Simulation summary

Compound	Space group	Case	Functional	Remark	Result
N₂H₄* + Cl* → NH₂NH* + HCl* on Mo(321) (7.2 Cl/nm² precoverage)	-	supercell area of 1.11 nm²	rev-vdW-DF2	the barrier may be too high, as the path starts above the reactants' lowest state	N-H separation at the saddle point for the dissociating bond 1.36 Å; d(H–Cl) at the transition state for the incipient bond 1.50 Å; ν_imag of the transition state (magnitude, slab frozen) 481 1/cm; net Bader charge on the adsorbate in the activated complex -0.49 e; ΔE_ZPE‡ for the forward reaction -0.18 eV
amorphous ternary oxide containing indium and gallium in a mole ratio of 1 to 5	-	Ga atom (bonded to 4 O; 2.29 Å from the defect) at an O vacancy (charge +2; the missing O was bonded to 3 Ga; nearest metals Ga at 2.1 Å, Ga at 2.3 Å, Ga at 2.7 Å, Ga at 2.7 Å and Ga at 3.8 Å)	r²SCAN	such values missed their lab check; a learned potential made the glass; the sign means little, as η is near 1	C_Q (e²qQ/h) of ⁷¹Ga 26.1 MHz; asymmetry parameter of the nuclear quadrupole interaction 0.98
amorphous In-Ga-Zn oxide (In:Ga:Zn = 4:1:1)	-	In atom (bonded to 6 O; 3.89 Å from the defect) at an O vacancy with one H 3.2 Å away (charge -1; as H on metal; the missing O was bonded to 2 In, 1 Ga and 1 Zn; the metals nearest to the vacant site are Ga at 1.5 Å, In at 1.9 Å, In at 2.1 Å, Ga at 3.7 Å and In at 3.8 Å)	LAK on r2SCAN geometries	such values missed their lab check, which had only other elements; a learned potential made the glass; it may ionize in a larger cell; metals trap two of the electrons, and in HSE06 such forms are almost never as stable as charge +1; includes a lasting rearrangement of the glass	indium-115 quadrupolar coupling C_Q 193 MHz
elementary step Ru(CO)₄* → Ru(CO)₃* + CO* on Ru(0001) in the presence of 3.9 preadsorbed CO per nm²	-	supercell area of 1.02 nm²	harmonic transition-state theory on rev-vdW-DF2	this method missed its lab check on clean surfaces' barriers; a ligand is bound by another atom than usual; an adsorbed state may be short-lived; the barrier may be far too high, as the top wasn't joined to the reactant; no saddle, as the path falls straight to the products; may be too fast, as any rise to the separated fragments isn't counted	log₁₀ of the forward rate constant k_f (s⁻¹) at 200 °C 9.8; log₁₀ of the forward rate constant k_f (s⁻¹) at 300 °C 10.5; log₁₀ of the forward rate constant k_f (s⁻¹) at 400 °C 11.1
ordered Mg₀.₁₂₅Zn₀.₈₇₅Se	F4̄3m, cubic	silicon-on-magnesium substitution (SiMg), alloy with ordered site occupancies	HSE	the host's gap may be too narrow	E(+2/0) - E_VBM 1.88 eV; E_CBM - E(+2/0) 0.61 eV
rhombohedral LaAlO₃	R3̄c, rhombohedral	molybdenum-on-aluminum substitution (MoAl)	r²SCAN	-	Bader charge of the Mo atom in charge state +3 2.87 e; Bader charge of the Mo atom in charge state +2 2.59 e; Bader charge of the Mo atom in charge state +1 2.27 e; Bader charge of the Mo atom in charge state 0 1.92 e; Bader charge of the Mo atom in charge state -1 1.57 e
OH-terminated m-ZrO₂(1̄11) (4.5 bridging OH nm⁻²)	-	surface Zr atom (bonded to 6 O, and to F of the adsorbate; 1.6 Å below the adsorbate-free surface's top heavy atom) beside intact adsorbed SF6, surface coverage 0.75 nm⁻²	r2SCAN+rVV10	-	d_min(Zr–O) 1.98 Å; d_max(Zr–O) 2.32 Å; distance from surface Zr to the bonded F atom of the adsorbate 2.68 Å
O_i near the a-ZrO₂/a-Al₂O₃ interface	-	inside the amorphous Al₂O₃ film, 0.9 Å off interface 1, +2 state bonded to 2 aluminum and 1 zirconium, -2 state bonded to 3 aluminum	HSE	one site in one model; a metastable level; the defect moves or rebonds away from this site; not converged with the cell's size; this method missed its lab check; includes rebonding	offset ΔQ of the potential energy minima in the configuration coordinate diagram, +2/+1 4.2 amu^½ Å